Simulation summary

Crystal; Method; Remark; Common logarithm of the pseudo-unimolecular rate constant in s⁻¹ at 200 °C with the co-reactant at 100 Pa; Common logarithm of the pseudo-unimolecular rate constant in s⁻¹ at 300 °C with the co-reactant at 100 Pa
gas-phase reaction Sc(OMe)3 + NH3 → Sc(NH2)(OMe)2 + MeOH; transition-state theory on r2SCAN-D4//PBE0-D3(BJ); "not checked against measurements; the saddle lies below the separated products; the reactants first form a complex; the barrier from the reactants' complex may be much higher"; -0.4; 1.1